First-principles data

Calculations on a (11-20)-oriented Co4RhIr3 surface [R3m] (6.6 Å film) with r2SCAN yield an E_vac − E_F of 4.6 eV.
Calculations on a manganese atom occupying a silver lattice site (MnAg) in Ag2KRbTe2 [P-3m1] (1 in 8) with r2SCAN yield a cell length a of 4.794 angstrom, a lattice parameter c of 10.10 angstrom, a mean dopant–neighbour distance over the 3 closest atoms of 2.728 angstrom and a relative change in mean atomic volume of 1.099 %.
Calculations on a (010)-oriented Al4InPAs4 surface [Cm] (8.1 Å film) with PET-OMAD-S+D3(BJ) (machine-learned potential) yield an E_surf of 1.0 J m⁻².
With r2SCAN, we obtain for a (010)-oriented VTi2Si3 surface [Amm2] (5.6 Å film) a near-Fermi-level density of states (DOS, window half-width ≈ 0.2 eV) of 0.688 states/eV per atom.
With PBEsol, we obtain for a (11-20) surface slab of Ir2YO6 (about 10 Å thick (on the ordered crystal's own axes), with C for the outermost O) an average nearest-neighbor distance of 1.853 angstrom, a thickness between the outermost atoms of 10.32 angstrom and a first-neighbor distance from a substitutional site to the film's host atoms of 1.274 angstrom.
With HSE06, we obtain for Bi substituting for Ti (site 2 of 2) in HfTi2SiO8 [Cmm2] (1 in 4) (remark: doubtful: a missing or small moment may come from starting with too little spin, or none) a calculated widest DOS gap near the Fermi level E_F of 1.173 eV, a calculated energy gap between occupied and unoccupied states of 0.000 eV, a net μ_spin per cell of 0.000 Bohr magnetons and a largest on-site spin moment of 0.000 Bohr magnetons.
With PET-OMat-S (machine-learned potential), we obtain for Co4Ir4ZrHf3Sc4 [P-43m] a transverse elastic wave velocity in the polycrystal of 2.441 km s⁻¹ and an elastic-constant Debye temperature T_D of 318.2 K.
With r2SCAN, we obtain for the (10-11) surface of Ir2Rh [P-3m1] (11.0 Å film) an E_vac − E_F of 5.3 eV.
Calculations on ZnHgPbS3 [C2] with r2SCAN yield a conduction-band effective mass of 0.49 m_0.
Calculations on a (100) surface slab of AgMgSr (about 8 Å thick (on the ordered crystal's own axes), with Au for the outermost Ag) with PBEsol yield an average nearest-neighbor distance of 2.869 angstrom, a thickness between the outermost atoms of 7.458 angstrom and a first-neighbor distance from a substitutional site to the film's host atoms of 2.652 angstrom.
With PBEsol, we obtain for a lithium atom occupying a platinum lattice site (LiPt) (next to 11 Pt and 1 Ti) in Pt8Ti [I4/mmm] (12.5% Li) a near-Fermi-level density of states (DOS, window half-width ≈ 0.4 eV) of 0.709 states/eV per atom.
With PBEsol+U, we obtain for Nb2Gd2PO7 [P1] (close pair) a net μ_spin per cell of 28 Bohr magnetons and a largest on-site spin moment of 6.853 Bohr magnetons.
Calculations on the (001) surface of Fe4PdNi7 [P-1] (12.3 Å film) with PBEsol yield an E_vac − E_F of 5.1 eV.
Calculations on a (10-11)-oriented Sn4AgPd2 surface [R-3m] (7.5 Å film) with HSE06 (remark: doubtful: it includes the strain energy of another functional's geometry) yield an E_surf of 0.6 J m⁻².
With PET-OMat-S (machine-learned potential), we obtain for Co10RhRuMo2W2 [Imm2] a cell volume per atom of 12 Å³ per atom.
With r2SCAN, we obtain for AlSc7N8 [Pmmm] a cell length a of 3.148 angstrom, a b of 6.289 angstrom and a lattice parameter c of 8.908 angstrom.